We ran PBEsol on the neutral point defect V$_{Zn}$ (site 4 of 8) in Zn$_{2}$STe in P3m1 (periodic cell with 48 atoms) (remark: doubtful) and found that its net spin magnetisation per cell is 0.343 Bohr magnetons and its maximum site-projected spin moment is 0.056 Bohr magnetons.

When the (110) surface of CoV in Pm-3m (12.1 Å film) is calculated with PBEsol, the E$_{surf}$ is 2.4 J/m².

We ran r²SCAN on a ScCoC$_{2}$(100) slab in P4/nmm (15.0 Å thick film) and found that its N(E) within ~0.2 eV of E$_{F}$ is 0.219 states/eV per atom.

When BAl$_{3}$N$_{2}$As$_{2}$ in Cm is calculated with r²SCAN (remark: doubtful: the gap is so narrow that the bands may be crossed or inverted), the computed bandgap energy is 0.1 eV.

We ran LDA on CeRuAsO in P4/nmm and found that its magnetic moment is 0.2 μB/atom.

When the point defect Sb$_{Si}$ in anticotunnite Mg$_{2}$Si (sublattice concentration 1/16) is calculated with AM05, the N(E) within ~0.4 eV of E$_{F}$ is 0.219 states/eV per atom.

When a (10$\bar{1}$0)-oriented film of V$_{6}$Au (around 10 Å thick, {541} surface in the parent cubic setting) is calculated with BEEF-vdW, the N(E) within ~0.2 eV of E$_{F}$ is 1.188 states/eV per atom.

When La$_{2}$YAlO$_{6}$ in P2$_{1}$/c is calculated with r²SCAN, the formation energy is -3.7 eV atom⁻¹.

When Zn substituting for Pt in Ti3Pt in Pm-3n (1 in 8) is calculated with PBEsol, the N(E) within ~0.4 eV of E$_{F}$ is 1.196 states/eV per atom.

We ran HSE06 on the (010) surface of Sn5HgSe6 in C2/m (6.3 Å film) and found that its computed bandgap energy is 0.0 eV.

When a neutral Ir vacancy in VIr2Co in P4/mmm (32-atom cell, from the pure elements) is calculated with r2SCAN-L (remark: doubtful: it includes the strain energy of another functional's geometry), the energy of formation is 2.7 eV.

When the (100) surface of CoPdNi2 in I-4m2 (8.9 Å film) is calculated with PET-OMat-S (machine-learned potential), the E$_{surf}$ is 2.1 J/m².

When the neutral point defect V$_{Co}$ (site 1 of 2) in Hf$_{4}$IrCo$_{3}$ in R$\bar{3}$m (periodic cell with 32 atoms) is calculated with r²SCAN, the mean outward relaxation of the nearest neighbours around the defect is -0.049 Å and the maximum displacement of a host atom from its unrelaxed position is 0.061 Å.

When Hf$_{8}$Ti$_{4}$Os$_{3}$Ru in I4/mmm is calculated with SevenNet-l3i5 (machine-learned potential) (remark: doubtful: the cell and its end members may not have kept one structure), the ΔE$_{mix}$ vs. P4/mmm Hf$_{2}$TiRu and P4/mmm Hf$_{2}$TiOs is -0.581 meV/atom.

We ran r2SCAN+D3(BJ)-ATM on a freestanding sheet of Pt$_{3}$PdSe$_{8}$ in R$\bar{3}$m (2-layer) and found that its cleavage energy is 0.3 J/m².

We ran HSE06 on the point defect Hg$_{In}$ (site 4 of 4) in Ca$_{2}$LaIn$_{9}$ in P4/mmm (sublattice concentration 1/18) and found that its N(E) within ~0.4 eV of E$_{F}$ is 0.419 states/eV per atom.

We ran PBEsol on a neutral Ag vacancy (site 2 of 2) in Ag2GaSnSe4 in I-4 (40-atom cell) and found that its N(E) within ~0.4 eV of E$_{F}$ is 0.164 states/eV per atom.

We ran r2SCAN+rVV10 on the point defect Pd$_{Pt}$ (10-fold site) in YScPt$_{2}$ in P2$_{1}$/m (sublattice concentration 1/16) and found that its ΔE$_{sub}$ is 0.8 eV.

We ran PBEsol on a Sc$_{2}$NiCu$_{6}$(001) slab in C2/m (11.2 Å thick film) and found that its N(E) within ~0.2 eV of E$_{F}$ is 0.598 states/eV per atom.

When the point defect Cd$_{Ga}$ in Rb$_{3}$GaF$_{6}$ in P$\bar{1}$ (sublattice concentration 1/4) is calculated with PBEsol, the net spin magnetisation per cell is 1 Bohr magnetons and the maximum site-projected spin moment is 0.200 Bohr magnetons.

When the neutral point defect As$_{i}$ in Al$_{4}$AsSb$_{3}$ in I$\bar{4}$2m (vs. pure elements, 32 atoms/cell) is calculated with HSE06 (remark: doubtful: it includes the strain energy of another functional's geometry), the energy of formation is 2.8 eV.

When Ga2GeO5 in Pnnm is calculated with HSEsol, the computed widest DOS gap near the Fermi level E$_{F}$ is 4.399 eV and the computed occupied-unoccupied gap is 4.399 eV.

We ran DD-r2SCANH on Se substituting for Te (next to 4 Cd) in BeCd4Te5 in I-4 (1 in 20) and found that its computed widest DOS gap near the Fermi level E$_{F}$ is 2.244 eV and its computed occupied-unoccupied gap is 2.244 eV.

We ran r²SCAN on the (100) surface of TlGaSe2 in I4/mcm (4.0 Å film) and found that its electron affinity (EA) is 4.7 eV.

When the (100) surface of NbNiGe in Pnma (12.5 Å film) is calculated with PBEsol, the N(E) within ~0.2 eV of E$_{F}$ is 0.858 states/eV per atom.

We ran PET-MAD-S 1.6 (machine-learned potential) on AlNbCN in P3m1 and found that its cell volume per atom is 13 Å3/atom.

We ran LDA on Ga4Al2N5As in P3m1 and found that its N(E) within ~0.4 eV of E$_{F}$ is 0.101 states/eV per atom.

We ran PBEsol on the point defect As_Se (site 1 of 2) in Cu₂HgSnSSe₃ in Cm (1/12 substitution) and found that its ΔE$_{sub}$ is 0.8 eV.

We ran PBEsol on a TiPtAu(110) slab in I4mm (11.8 Å thick film) and found that its WF is 4.9 eV.

When a NbNiSi(100) slab in P4/nmm (5.3 Å thick film) is calculated with r²SCAN, the N(E) within ~0.2 eV of E$_{F}$ is 0.857 states/eV per atom.

We ran r²SCAN on a LaFeSi$_{3}$(100) slab in I4mm (4.1 Å thick film) and found that its magnetic moment is 0.6 μB/atom.

When Fr$_{6}$H$_{2}$BrF$_{3}$ in Cm is calculated with PET-MAD-S 1.6 (machine-learned potential), the Debye temperature Θ$_{D}$ from the average sound velocity is 90.83 K.